Crystal; Space group; System; Functional; Remark; Result
Hf3ZrS8; C2/m; +2% uniaxial strain parallel to [001]; CHGNet 0.3.0+D3(BJ) (machine-learned potential); -; "energy difference ΔE with respect to the unstrained lattice 1.274 meV/atom; uniaxial stress σ (positive in tension) 1.085 GPa"
LaLuSi2O7; C2; +6.75% shear strain between [100] and [010]; PBE0@PBE; -; calculated energy gap 7.47 eV
Hf2SnO6; Immm; -; PBE; -; cell volume per atom 11.1 Å^3/atom
HfZrSiGeO8; I-4; +3.38% [110]/[001] shear strain; PBE0@PBE; -; calculated Eg (direct) 7.008 eV
Sc2GaAl3N6; Cm; -; PBE; -; calculated Eg (direct) 1.446 eV
B27 titanium monosilicide; -; +3% uniaxial strain parallel to [010]; r2SCAN; -; min. optical phonon freq. at Γ (imag. as negative) 175.5 cm-1
calcite-type vanadium(III) borate; -; -; TPSS; doubtful: it includes the strain energy of another functional's geometry; formation energy from the elements -2.36 eV per atom
CdPbPCl; P3m1; -; PET-OMat-S (machine-learned potential); doubtful: it includes the strain energy of another functional's geometry; formation energy from the elements -0.21 eV per atom